First-principles data

With DFT-PBEsol, we obtain for Hf2SnSiO8 (space group No. 119) (+4.5% biaxial strain in the (100) plane) a lowest q = 0 optical phonon frequency ν_opt (minus sign if imaginary) of -47.27 cm-1, an average high-frequency dielectric constant of 4.468 and a long-wavelength refractive index n_∞ averaged over polarisation directions of 2.114. Calculations on AgNS3 (space group No. 161) with SevenNet-l3i5 (machine-learned potential) yield a lowest q = 0 optical phonon frequency ν_opt (minus sign if imaginary) of 19.58 cm-1. With DFT-PBEsol, we obtain for an ultrathin sheet of PtAsF (+1.5% uniaxial strain in its plane, at right angles to a shortest lattice vector) a lowest q = 0 optical phonon frequency ν_opt (minus sign if imaginary) of 174.7 cm-1. Calculations on hafnium germanate (HfGeO4) (space group No. 65) (+3.6% shear strain between [001] and [100]) with BLYP yield a lowest q = 0 optical phonon frequency ν_opt (minus sign if imaginary) of 135.8 cm-1. With DFT-PBEsol, we obtain for pyrochlore ytterbium titanate (+4.5% biaxial strain in the (001) plane, other dimensions held) a lowest q = 0 optical phonon frequency ν_opt (minus sign if imaginary) of -156.4 cm-1, an average high-frequency dielectric constant of 6.112, a long-wavelength refractive index n_∞ averaged over polarisation directions of 2.472 and a signed birefringence (n_ε − n_ω) of -0.035. Calculations on SrSnCO (space group No. 156) with rev-vdW-DF2 yield a lowest q = 0 optical phonon frequency ν_opt (minus sign if imaginary) of 80.74 cm-1. With r2SCAN+D3(BJ)-ATM, we obtain for cubic strontium chloride (-2% biaxial strain in the (001) plane) a lowest q = 0 optical phonon frequency ν_opt (minus sign if imaginary) of 154.4 cm-1, an average high-frequency dielectric constant of 2.829, a long-wavelength refractive index n_∞ averaged over polarisation directions of 1.682 and a signed birefringence (n_ε − n_ω) of 0.006. Experiment gives unstrained SrCl2 (Fm-3m) a refractive index of 1.6. Experiment gives unstrained SrCl2 (fluorite, Fm-3m) an electronic permittivity of 2.72 (low temperature). With CHGNet 0.3.0+D3(BJ) (machine-learned potential), we obtain for K3Sb (space group P63/mmc) a lowest q = 0 optical phonon frequency ν_opt (minus sign if imaginary) of 32.45 cm-1. With DFT (LDA), we obtain for D022 TiAl3 (space group I4/mmm) (-0.8% uniaxial strain along [110]) a lowest q = 0 optical phonon frequency ν_opt (minus sign if imaginary) of 204.3 cm-1. With MACE-MPA-0 (machine-learned potential), we obtain for CdB2TiO6 (space group No. 148) a lowest q = 0 optical phonon frequency ν_opt (minus sign if imaginary) of 133.6 cm-1. Calculations on La4Y2O9 (space group No. 146) with DFT-PBEsol yield a lowest q = 0 optical phonon frequency ν_opt (minus sign if imaginary) of 87.83 cm-1. Calculations on Mg4Al6O12S (space group I-43m) with DFT-PBE yield a lowest q = 0 optical phonon frequency ν_opt (minus sign if imaginary) of 153.3 cm-1, an average high-frequency dielectric constant of 2.770, a long-wavelength refractive index n_∞ averaged over polarisation directions of 1.664 and a signed birefringence (n_ε − n_ω) of 0.000. With optB88-vdW, we obtain for TlAlSSe (space group No. 160) (+0.75% biaxial strain in the (0001) plane) a lowest q = 0 optical phonon frequency ν_opt (minus sign if imaginary) of 44.54 cm-1. Calculations on PbCaTiSnO6 (space group No. 82) with SevenNet-0 (machine-learned potential) yield a lowest q = 0 optical phonon frequency ν_opt (minus sign if imaginary) of -101.8 cm-1. Calculations on SnGe (space group No. 186) with DFT (r2SCAN) yield a lowest q = 0 optical phonon frequency ν_opt (minus sign if imaginary) of 44.54 cm-1. Calculations on InAlPAs (space group No. 160) with DFT (LDA) yield a lowest q = 0 optical phonon frequency ν_opt (minus sign if imaginary) of 68.42 cm-1. Calculations on Ba2RuTaO6 (space group P4/mmm) with MACE-MPA-0 (machine-learned potential) yield a lowest q = 0 optical phonon frequency ν_opt (minus sign if imaginary) of 87.10 cm-1. With PET-OMat-S (machine-learned potential), we obtain for IrCoNi2Si4 (space group No. 6) a lowest q = 0 optical phonon frequency ν_opt (minus sign if imaginary) of 123.7 cm-1. With MACE-MPA-0 (machine-learned potential), we obtain for Ga2AlBAs4 (space group No. 8) a lowest q = 0 optical phonon frequency ν_opt (minus sign if imaginary) of 71.40 cm-1. Calculations on SiGe (space group P-6m2) (+0.8% biaxial strain in the (10-10) plane) with DFT-PBE yield a lowest q = 0 optical phonon frequency ν_opt (minus sign if imaginary) of 52.80 cm-1. With PBE+D3, we obtain for Ga3AsSb2 (space group Imm2) (remark: doubtful: the pseudopotential, basis or grid may have caused an error) a lowest q = 0 optical phonon frequency ν_opt (minus sign if imaginary) of -58.36 cm-1. With PBE+D3(BJ), we obtain for MoWS2Te2 (space group No. 187) (+1.5% biaxial strain in the (0001) plane) a lowest q = 0 optical phonon frequency ν_opt (minus sign if imaginary) of 29.69 cm-1. With PET-MAD-S 1.6 (machine-learned potential), we obtain for antiperovskite Sc3BPb a lowest q = 0 optical phonon frequency ν_opt (minus sign if imaginary) of 110.2 cm-1. Calculations on hcp nickel (-2.4% biaxial strain in the (11-20) plane, other dimensions held) with CHGNet 0.3.0 (machine-learned potential) yield a lowest q = 0 optical phonon frequency ν_opt (minus sign if imaginary) of 150.8 cm-1. Calculations on Ba2Zr2Hf3O12 (space group No. 148) with PET-OMat-S (machine-learned potential) yield a lowest q = 0 optical phonon frequency ν_opt (minus sign if imaginary) of 82.74 cm-1. With DFT-PBEsol, we obtain for an ultrathin sheet of carbon (C) (+2% uniaxial strain in its plane, at right angles to a shortest lattice vector, other dimensions held) a lowest q = 0 optical phonon frequency ν_opt (minus sign if imaginary) of 875.7 cm-1. Calculations on TiNbSi2 (space group No. 166) with PET-MAD-S 1.6 (machine-learned potential) yield a lowest q = 0 optical phonon frequency ν_opt (minus sign if imaginary) of 194.9 cm-1. Calculations on Ge6SiO8 (space group No. 186) with DFT-PBE yield a lowest q = 0 optical phonon frequency ν_opt (minus sign if imaginary) of -95.66 cm-1. With DFT-PBE, we obtain for zirconium silicon telluride (ZrSiTe) (space group No. 129) a lowest q = 0 optical phonon frequency ν_opt (minus sign if imaginary) of 68.49 cm-1. With PET-MAD-S 1.6 (machine-learned potential), we obtain for TaNb2P3 (space group Immm) a lowest q = 0 optical phonon frequency ν_opt (minus sign if imaginary) of -125.9 cm-1. With DFT-PBE, we obtain for YZr (space group P-6m2) a lowest q = 0 optical phonon frequency ν_opt (minus sign if imaginary) of 84.22 cm-1. With DFT-PBEsol, we obtain for Y2SSe2 (space group No. 187) (+2% biaxial strain in the (0001) plane) a lowest q = 0 optical phonon frequency ν_opt (minus sign if imaginary) of 41.68 cm-1 and an average high-frequency dielectric constant of 6.364.